Computed values

crystal; symmetry; functional; result
In2GaSbN4; P3m1; DFT-PBEsol; density of states within about 0.2 eV of the Fermi level 0.228 states/eV per atom
CaCdMg2Te4; Cm, #8; DFT-PBEsol; elastic Debye temperature 132.1 K